| compound | space group | case | method | result |
|---|---|---|---|---|
| gallium chloride | P-1, #2 | - | r2SCAN+D3(BJ) | photon energy at which the absorption coefficient reaches 10 μm⁻¹ 5.342 eV; power reflection coefficient at 589 nm 7.732 %; RI at 589 nm 1.770; imaginary part of the refractive index at 589 nm 0.000; RI at 193 nm 2.026; imaginary part of the refractive index at 193 nm 0.266 |
| CaLu2O4 | Fd-3m, #227 | - | PBEsol | arithmetic mean of the Voigt and Reuss shear moduli 50.48 GPa; Hill-averaged Young's modulus 133.9 GPa; elastic tensor component C11 173.3 GPa; elastic tensor component C12 105.5 GPa; elastic tensor component C44 65.93 GPa |
| AlRh2Ta | P4/mmm, #123 | -1% [110] uniaxial strain | rev-vdW-DF2 | DOS near EF (about ±0.2 eV) 0.507 states/eV per atom; Fermi velocity averaged over the Fermi surface 5.913 10⁵ m/s; strain energy Es 1.030 meV per atom; uniaxial stress (tension positive) -2.323 GPa |
| BiLa3Sb3Y | Amm2, #38 | - | HSEsol | theoretical Eg 0.00 eV |